HSE gives Hf5O9S in #2 a calculated VBM–CBM gap of 2.47 eV.

r²SCAN predicts that La3SbN2 in #63 has a heat of formation of -1.50 eV per atom.

derived from HSE06, and from a hydrogen-like model (on r2SCAN's band mass), and from the study of a defect (r2SCAN, against HSE06's band edges) predicts that chlorine at the sulfur position (Cl_{S}) in ordered CdSe0.25S0.75 in #121 has an ionized donor formation energy with the Fermi level at the conduction band minimum of 0.65 eV.

HSEsol gives Ag16Mg7SnGe8Se32 in P1 a heat of formation of -0.52 eV per atom.

HSE predicts that Ca4TeO7 in #4 has a calculated VBM–CBM gap of 4.98 eV.

HSE gives Li2CuGeS4 in I-42m a calculated VBM–CBM gap of 0.66 eV.

HSE predicts that PbF2 in P42/mnm has a magnetic moment per atom of 0.00 μ_B/atom.

band alignment (HSE06, as a correction to r2SCAN+rVV10) predicts that the ordered Mg0.25Cd0.5Zn0.25GeN2(110) surface in #81 (remark: from the mean of two faces 0.4 eV apart) has a HSE06 driving force for photocatalytic H₂ evolution at pH 7 of 0.40 eV, a band-edge overpotential for oxygen evolution χ(O₂) at pH 7 (HSE06) of 1.28 eV and a limiting overpotential available for splitting neutral water on the most stable crystal face at the HSE06 level of 0.40 eV.